Simulation summary

LiNbO3-type MgTiO₃, N-on-O substitution (N_O) by HSE06 hybrid DFT -> charge-state transition level (+2/+3) referenced to the VBM 1.70 eV, charge-state transition level (+2/+3) under the CBM 3.41 eV
Mg2In2Se5 (space group P-3m1), In on Se's site, site 2d at 1/3 2/3 0.4 by HSE06 hybrid DFT (remark: further charges may be stable) -> charge-state transition level (0/+1) referenced to the VBM 1.00 eV, charge-state transition level (0/+1) under the CBM 0.45 eV, charge-state transition level (-1/0) referenced to the VBM 1.04 eV, charge-state transition level (-1/0) under the CBM 0.41 eV
BaTe3 (space group P-421m), I on Te's site, site 4e at 0.2 0.7 0.5 by r2SCAN+rVV10 with HSE06 band edges (remark: further charges may be stable) -> charge-state transition level (0/+1) referenced to the VBM 1.04 eV, charge-state transition level (0/+1) under the CBM 0.45 eV
cadmium zinc sulfide (CdZnS₂) (space group Pmc2₁, orthorhombic), Pr-on-Cd substitution (Pr_Cd) by r2SCAN with HSE06 band edges (remark: 4f levels left out) -> charge-state transition level (0/+1) referenced to the VBM 2.58 eV, charge-state transition level (0/+1) under the CBM 0.03 eV
SiC (space group P3m1), interstitial C by r2SCAN with HSE06 band edges -> charge-state transition level (+1/+2) referenced to the VBM 0.85 eV, charge-state transition level (+1/+2) under the CBM 1.78 eV, charge-state transition level (0/+1) under the CBM 1.05 eV, charge-state transition level (-1/0) referenced to the VBM 2.59 eV, charge-state transition level (-1/0) under the CBM 0.04 eV
zircon (ZrSiO₄), O vacancy (V_O) by HSE06 hybrid DFT (remark: further charges may be stable) -> charge-state transition level (0/+2) referenced to the VBM 3.35 eV, charge-state transition level (0/+2) under the CBM 3.10 eV, charge-state transition level (-1/0) referenced to the VBM 5.90 eV, charge-state transition level (-1/0) under the CBM 0.54 eV, charge-state transition level (-2/-1) referenced to the VBM 5.99 eV, charge-state transition level (-2/-1) under the CBM 0.46 eV
alpha-quartz SiO2 (space group P3221), As on Si's site next to a vacancy of Si by HSE06 hybrid DFT (remark: As_Si–v_Si(+1) may not be converged) -> charge-state transition level (0/+1) referenced to the VBM 2.47 eV, charge-state transition level (0/+1) under the CBM 5.31 eV
CsSmSiS4 (space group P212121), Sm on Cs's site by HSE06 hybrid DFT (remark: 4f levels left out) -> charge-state transition level (+1/+2) referenced to the VBM 2.36 eV, charge-state transition level (+1/+2) under the CBM 1.46 eV, charge-state transition level (0/+1) referenced to the VBM 2.99 eV, charge-state transition level (0/+1) under the CBM 0.83 eV
sodium palladium oxide (Na₂PdO₂) (space group Immm, orthorhombic), vanadium-on-Pd substitution by r2SCAN with HSE06 band edges -> charge-state transition level (0/+1) referenced to the VBM 1.73 eV, charge-state transition level (0/+1) under the CBM 1.38 eV
Na₃AsS₃ (space group P2₁3, cubic), F-on-S substitution (F_S) by r2SCAN with HSE06 band edges -> charge-state transition level (0/+1) referenced to the VBM 1.40 eV, charge-state transition level (0/+1) under the CBM 2.04 eV, charge-state transition level (-1/0) referenced to the VBM 2.30 eV, charge-state transition level (-1/0) under the CBM 1.13 eV
strontium zinc phosphide (Sr₂ZnP₂) (space group Ibam, orthorhombic), P self-interstitial (Pᵢ) by HSE06 hybrid DFT -> charge-state transition level (-1/+1) referenced to the VBM 0.72 eV, charge-state transition level (-1/+1) under the CBM 0.68 eV
AgCuZnSnTe4 (space group I-4), Li on Zn's site by r2SCAN+rVV10 with HSE06 band edges -> charge-state transition level (-1/0) referenced to the VBM 0.06 eV, charge-state transition level (-1/0) under the CBM 0.38 eV
ZnRh2Se4 (space group Fd-3m), Al on Zn's site by HSE06 hybrid DFT -> charge-state transition level (0/+1) referenced to the VBM 1.23 eV, charge-state transition level (0/+1) under the CBM 0.10 eV
anhydrite (CaSO₄), Y-on-Ca substitution (Y_Ca) by r2SCAN with HSE06 band edges -> charge-state transition level (-1/+1) referenced to the VBM 5.31 eV, charge-state transition level (-1/+1) under the CBM 2.78 eV, charge-state transition level (-3/-1) referenced to the VBM 6.08 eV, charge-state transition level (-3/-1) under the CBM 2.01 eV
hafnium sulfide (HfS₂) (space group Fd3̄m, cubic), Fe-on-Hf substitution (Fe_Hf) by HSE06 hybrid DFT (remark: further charges may be stable) -> charge-state transition level (+1/+3) referenced to the VBM 0.11 eV, charge-state transition level (+1/+3) under the CBM 1.32 eV, charge-state transition level (-1/+1) referenced to the VBM 0.20 eV, charge-state transition level (-1/+1) under the CBM 1.23 eV, charge-state transition level (-2/-1) referenced to the VBM 1.10 eV, charge-state transition level (-2/-1) under the CBM 0.33 eV
magnesium zinc sulfide (Mg₃ZnS₄) (space group P4̄3m, cubic), interstitial H atom (Hᵢ) by r2SCAN with HSE06 band edges -> charge-state transition level (-1/+1) referenced to the VBM 2.46 eV, charge-state transition level (-1/+1) under the CBM 1.64 eV